First-principles data

[LDA] Cu3 Ni1 Y4 [P4/mmm]: DOS within ~0.2 eV of EF = 0.664 states/eV per atom
[HSE06] Cu2Zn3O5 [R3m], on the lattice of Cd2Zn3O5: DOS within ~0.2 eV of EF = 0.308 states/eV per atom
[LDA] Ba3AlO [Pm-3m]: DOS within ~0.2 eV of EF = 0.938 states/eV per atom, VRH shear modulus G = 19.86 GPa, Young's modulus (Voigt–Reuss–Hill average) = 51.18 GPa, single-crystal elastic constant C11 = 69.11 GPa, single-crystal elastic constant C12 = 25.84 GPa, single-crystal elastic constant C44 = 18.76 GPa
[OFR2] Al1 Ga1 Mg6 [Amm2] (remark: doubtful): DOS within ~0.2 eV of EF = 0.465 states/eV per atom
[r2SCAN] Ag1 Ni1 Zn2 [P4/mmm]: DOS within ~0.2 eV of EF = 0.424 states/eV per atom, average Fermi velocity = 6.784 10⁵ m/s, free-carrier plasma energy averaged over all directions = 7.252 eV, ħω_p,ab = 6.772 eV, c-axis Drude plasma frequency = 8.128 eV, direction-averaged resistivity scaling figure of merit (ρ0λ) = 7.796 10⁻¹⁶ Ω m²
[PBEsol] HfAuLi2 [F-43m]: DOS within ~0.2 eV of EF = 1.235 states/eV per atom, average Fermi velocity = 1.431 10⁵ m/s
[HSE06] Mo3 S3 Se2 Te1 [P3m1]: DOS within ~0.2 eV of EF = 0.296 states/eV per atom
[HSEsol] Cd2 Ir3 Zr2 [R-3m], -2.4% uniaxial strain along [1-100]: DOS within ~0.2 eV of EF = 0.398 states/eV per atom, ΔE vs. the undeformed cell = 6.371 meV per atom, uniaxial stress (+ tensile, − compressive) = -4.616 GPa
[AM05] Co2 Ru3 W1 [P-6m2]: DOS within ~0.2 eV of EF = 1.079 states/eV per atom, electron spin polarization in an energy window around EF = 0.97 %, largest on-site spin moment = 1.023 μB
[r2SCAN] Ni1 Pd1 V4 [Cmmm], +1.5% biaxial strain in the (001) plane: DOS within ~0.2 eV of EF = 1.022 states/eV per atom, ΔE vs. the undeformed cell = 2.778 meV per atom, average in-plane stress (tensile positive) = 2.316 GPa
[HSE06] Ag1 Au2 Zn1 [P4/mmm], at 8 GPa: DOS within ~0.2 eV of EF = 0.243 states/eV per atom, average Fermi velocity = 11.30 10⁵ m/s
[HSE06] Ga1 Ir1 Mg1 Ru1 [F-43m]: DOS within ~0.2 eV of EF = 0.575 states/eV per atom, average Fermi velocity = 7.048 10⁵ m/s, VRH shear modulus G = 98.19 GPa, Young's modulus (Voigt–Reuss–Hill average) = 252.2 GPa, single-crystal elastic constant C11 = 303.4 GPa, single-crystal elastic constant C12 = 140.1 GPa
[r2SCAN] Al3 Cu2 Ta3 [P3m1]: DOS within ~0.2 eV of EF = 0.382 states/eV per atom
[r²SCAN-L] D03 Mg3Y: DOS within ~0.2 eV of EF = 0.442 states/eV per atom, average Fermi velocity = 6.449 10⁵ m/s
[OFR2] F6 Fe1 Mg1 [R-3], +1.6% biaxial strain in the (0001) plane: DOS within ~0.2 eV of EF = 0.588 states/eV per atom, electron spin polarization in an energy window around EF = 100 %, largest on-site spin moment = 3.288 μB
[PBEsol] Fe2 Ti3 Zn1 [P4/mmm], at 2.5 GPa: DOS within ~0.2 eV of EF = 0.486 states/eV per atom
[LDA] Al3 Nb1 Ru4 [Pmmm]: DOS within ~0.2 eV of EF = 0.579 states/eV per atom
[r²SCAN+SOC] Y2 Zn2 Zr3 [R3m], on the lattice of La2Zr3Zn2 (remark: doubtful: the average over energy may be far from the value at the Fermi level itself, and can even change the other way): DOS within ~0.2 eV of EF = 0.636 states/eV per atom
[MS-PBEl] Ge3 Si1 Sr1 [I4mm]: DOS within ~0.2 eV of EF = 0.393 states/eV per atom
[HSE06] In2 Pt1 Rh1 Ti2 [P-6m2]: DOS within ~0.2 eV of EF = 0.358 states/eV per atom, VRH shear modulus G = 37.71 GPa, Young's modulus (Voigt–Reuss–Hill average) = 104.8 GPa, single-crystal elastic constant C11 = 246.3 GPa, single-crystal elastic constant C12 = 167.0 GPa, single-crystal elastic constant C13 = 73.97 GPa
[HSE06] Pd1 Pt1 Si4 [P4/mmm], at 5 GPa: DOS within ~0.2 eV of EF = 0.190 states/eV per atom
[rVV10] Nb1 Pt1 S3 Se1 [P3m1]: DOS within ~0.2 eV of EF = 0.428 states/eV per atom, VRH shear modulus G = 29.07 GPa, Young's modulus (Voigt–Reuss–Hill average) = 72.53 GPa, single-crystal elastic constant C11 = 150.9 GPa, single-crystal elastic constant C12 = 42.20 GPa, single-crystal elastic constant C13 = 22.29 GPa
[HSE06] N1 Pt1 V3 [Pmmm]: DOS within ~0.2 eV of EF = 0.423 states/eV per atom
[HSE06] C2 Ti1 V2 [Immm]: DOS within ~0.2 eV of EF = 0.272 states/eV per atom, VRH shear modulus G = 157.3 GPa, Young's modulus (Voigt–Reuss–Hill average) = 382.9 GPa, Poisson's ratio (Voigt–Reuss–Hill average) = 0.217, polycrystalline longitudinal elastic wave velocity vl = 9.029 km s⁻¹, transverse sound velocity vt of the polycrystalline aggregate = 5.428 km s⁻¹
[r²SCAN+SOC] C1 N1 Pt2 Zr4 [P-3m1]: DOS within ~0.2 eV of EF = 0.691 states/eV per atom
[HSE06] Al3 Cu4 Ir1 [P3m1]: DOS within ~0.2 eV of EF = 0.245 states/eV per atom
[HSE06] Hf2TiVN [P4/mmm], on the lattice of Hf2TiTaN: DOS within ~0.2 eV of EF = 0.382 states/eV per atom, electron spin polarization in an energy window around EF = -17.03 %, largest on-site spin moment = 2.626 μB
[HISS] Bi1 In2 Ni3 [P-6m2] (remark: doubtful): DOS within ~0.2 eV of EF = 0.212 states/eV per atom
[r2SCAN] As1 Mo1 [P4/nmm]: DOS within ~0.2 eV of EF = 0.511 states/eV per atom, average Fermi velocity = 5.549 10⁵ m/s, free-carrier plasma energy averaged over all directions = 5.805 eV, ħω_p,ab = 6.151 eV, c-axis Drude plasma frequency = 5.041 eV, direction-averaged resistivity scaling figure of merit (ρ0λ) = 9.652 10⁻¹⁶ Ω m²
[mBEEF] Pd: DOS within ~0.2 eV of EF = 2.051 states/eV per atom, average Fermi velocity = 3.023 10⁵ m/s, free-carrier plasma energy averaged over all directions = 7.404 eV, direction-averaged resistivity scaling figure of merit (ρ0λ) = 4.575 10⁻¹⁶ Ω m² [expt.: plasma energy 5.5 eV]
[LDA] Ga1 Ti5 [Cmmm]: DOS within ~0.2 eV of EF = 1.275 states/eV per atom
[PBEsol] CaAuB [P-6m2], on the lattice of CaIrB: DOS within ~0.2 eV of EF = 0.578 states/eV per atom, free-carrier plasma energy averaged over all directions = 6.866 eV, ħω_p,ab = 8.262 eV, c-axis Drude plasma frequency = 2.214 eV, direction-averaged resistivity scaling figure of merit (ρ0λ) = 8.863 10⁻¹⁶ Ω m², basal-plane ρλ = 6.306 10⁻¹⁶ Ω m²